{"formula": "CdAlAsS(11-20) surface", "sg": "R3m, No. 160", "xc": "r²SCAN+rVV10", "surface formation energy [J m⁻²]": 0.74}
{"formula": "Sc5Sb4S", "sg": "I4/mmm, No. 139", "xc": "DFT-r2SCAN", "mass density [g cm⁻³]": 5.15, "ΔE vs. competing phases [meV/atom]": 52, "crystal binding energy relative to isolated atoms [eV per atom]": 4.60, "N(EF) [per eV per atom]": 0.26}
{"formula": "Cu2SnSe2S", "sg": "Cmc21", "xc": "HSE06+D3", "calculated energy band gap [eV]": 0.70}
{"formula": "Ti2P", "sg": "P-62m", "xc": "DFT-r2SCAN", "incompressibility [GPa]": 166}
{"formula": "CsK2Au3Sb2", "sg": "R-3m, No. 166", "case": "P at an interstitial site (P_i)", "xc": "r²SCAN+rVV10, against HSE06's band edges", "acceptor CTL w.r.t. VBM [eV]": 0.76, "energy separation between the deepest defect level and the nearest band edge [eV]": 0.59}
{"formula": "Sc5O2", "sg": "C2/c, No. 15", "xc": "DFT (LDA)", "incompressibility [GPa]": 111}
{"formula": "ScCu4In", "sg": "F-43m, No. 216", "xc": "RPBE", "remark": "−0.33 eV and −0.63 eV on other faces", "DFT (RPBE) adsorption energy for H* [eV]": -0.55}
{"formula": "Fe2Co3Ge", "sg": "P-3m1, No. 164", "case": "elements: metals", "xc": "DFT-r2SCAN", "minimum anti-site pair energy [eV]": 0.34}
{"formula": "Hf5Ge3", "sg": "P63/mcm", "xc": "DFT-r2SCAN", "magnetization M [μB per atom]": 0.00}
{"formula": "Ba2DySbO6", "sg": "Fm-3m", "xc": "DD-r²SCANH", "remark": "4f levels left out", "lowest direct band-to-band transition energy minus band gap in DD-r2SCANH [eV]": 0.00}
{"formula": "Ba4In2O", "sg": "I41/amd, No. 141", "xc": "r²SCAN+rVV10", "volume [Å3/atom]": 32.7}
{"formula": "Sn5Te6", "sg": "C2/m, No. 12", "xc": "r²SCAN+rVV10", "enthalpy of formation [eV per atom]": -0.25}
{"formula": "LaInO", "sg": "P4/nmm, No. 129", "xc": "DFT-r2SCAN", "modulus of rigidity (G) [GPa]": 15, "E [GPa]": 42}
{"formula": "Ba(VO)2(PO4)2", "sg": "Cc", "xc": "r²SCAN+U", "calculated lowest direct bandgap [eV]": 2.34, "calculated fundamental gap including spin–orbit effects [eV]": 2.34}
{"formula": "Ti7Sn(CO3)16", "sg": "P-1", "xc": "r²SCANh", "enthalpy of formation [eV per atom]": -1.92}
{"formula": "La3MgN", "sg": "Pm-3m, No. 221", "xc": "DFT-r2SCAN", "modulus of rigidity (G) [GPa]": 36, "E [GPa]": 89}
{"formula": "Li4ZnSi", "sg": "P6/mmm, No. 191", "xc": "DFT-r2SCAN", "particle elongation (Gibbs–Wulff construction)": 1, "flatness of the minimum-surface-energy crystal shape": 1.229, "fraction of the Wulff shape covered by the predominant {hkl} family [%]": 48, "⟨γ⟩_Wulff [J m⁻²]": 0.70, "formation energy ΔEf for a 5 nm crystallite [eV per atom]": -0.146, "sphericity of the equilibrium crystal shape": 0.94}
{"formula": "Pb15Zr16WO48", "sg": "P1, No. 1", "xc": "DFT-r2SCAN", "mass density [g cm⁻³]": 7.88, "crystal binding energy relative to isolated atoms [eV per atom]": 6.13, "N(EF) [per eV per atom]": 0.00}
{"formula": "BaCu5P3", "sg": "Cmcm, No. 63", "xc": "DFT-r2SCAN", "mass density [g cm⁻³]": 6.47, "ΔE vs. competing phases [meV/atom]": 17, "crystal binding energy relative to isolated atoms [eV per atom]": 3.95, "N(EF) [per eV per atom]": 0.36}
{"formula": "HfCu2Si2", "sg": "I4/mmm, No. 139", "xc": "DFT-r2SCAN", "enthalpy of formation [eV per atom]": -0.40}
{"formula": "TiTaC(10-12) surface", "sg": "P3m1, No. 156", "xc": "DFT-r2SCAN", "surface formation energy [J m⁻²]": 2.39}
{"formula": "Cu2SnSeS2", "sg": "Cmc21", "xc": "DFT-r2SCAN", "enthalpy of formation [eV per atom]": -0.39}
{"formula": "Ag2CdGeTeS3(010) surface", "sg": "Cm, No. 8", "xc": "r²SCAN+rVV10", "remark": "on (010), S next to Cd, H to S", "energy barrier for H2S dissociation from the molecularly adsorbed state with the chosen functional [eV]": 0.25, "transition-state energy for H2S dissociation with the trial's functional [eV]": -0.64}
{"formula": "CaPd4As2", "sg": "P42/mnm", "case": "(211) surface", "xc": "DFT-r2SCAN", "WF [eV]": 4.38}
{"formula": "HfRhSn", "sg": "P-62m", "case": "(11-21) surface", "xc": "the study of adsorption in HSE06+D4 (starting from r²SCAN's structures)", "ΔE_H* (HSE06+D4) [eV]": -0.97}
{"formula": "LiScO2", "sg": "I41/amd", "xc": "DFT-r2SCAN", "volume [Å3/atom]": 10.1}
{"formula": "KNa3Al4S6", "sg": "C2/m, No. 12", "xc": "the study of doping limits (r²SCAN+rVV10, against HSE06's band edges)", "n-type Fermi-level pinning position below the conduction band edge [eV]": 0.70, "E_pin(p-type) − E_VBM [eV]": 0.02}
{"formula": "ThGe3", "sg": "Pm-3m, No. 221", "xc": "DFT-r2SCAN", "mass density [g cm⁻³]": 8.83, "ΔE vs. competing phases [meV/atom]": 108, "crystal binding energy relative to isolated atoms [eV per atom]": 4.79, "N(EF) [per eV per atom]": 0.61}
{"formula": "Ho2TaPt9(113) surface", "sg": "P4/mmm, No. 123", "xc": "RPBE", "DFT (RPBE) adsorption energy for H* [eV]": -0.68}
{"formula": "Li2SiTe3(111) surface", "sg": "Cc, No. 9", "xc": "DFT-r2SCAN", "surface formation energy [J m⁻²]": 0.31}
{"formula": "cubic ScN", "xc": "r²SCANh", "magnetization M [μB per atom]": 0.00}
{"formula": "Zr7N8", "sg": "P-1, No. 2", "xc": "DFT-PBEsol", "modulus of rigidity (G) [GPa]": 155, "E [GPa]": 382}